According to r²SCAN, an O atom (bonded to 2 In, 1 Ga and 1 Zn; 3.14 Å from the defect) at an O vacancy holding two H (charge +2; as one H on metal and a hydroxyl; the missing O was bonded to 2 In and 1 Zn; nearest metals In at 2.0 Å, In at 2.3 Å, Zn at 2.7 Å, Ga at 3.4 Å and Ga at 3.6 Å) in a-InGaZnO4 (remark: such values missed their lab check; a learned potential made the glass; the structure isn't a minimum in HSE06) has a ¹⁷O C_Q of -2.57 MHz and an electric field gradient asymmetry parameter of 0.74.